| compound | symmetry | method | relative mass loss Δm/m_0 for the first S removal step [%] |
|---|---|---|---|
| BiAgS2 | R-3m, rhombohedral | r2SCAN | 2.8 |
| Hg2ZnS3 | Cmc21 | r2SCAN+rVV10 | 11.4 |
| LiSbS | P4/nmm, tetragonal | r2SCAN | 10.0 |